Q: What does RPBE on r2SCAN geometries give for Au in solid solution in NbN (niobium(III) nitride) in #187 (chemical potentials bounded by the elemental phases or spontaneous vacancy formation, competing compounds not considered) (remark: the same calculation in r2SCAN missed its lab check; this route is in doubt)?
A: The equilibrium activation energy Q for diffusion via N vacancies in the Nb-rich limit, measured from its lowest-energy site is 7.05 eV and the N-rich equilibrium activation enthalpy of diffusion via V_N, with its most stable site as the zero of energy is 12.78 eV.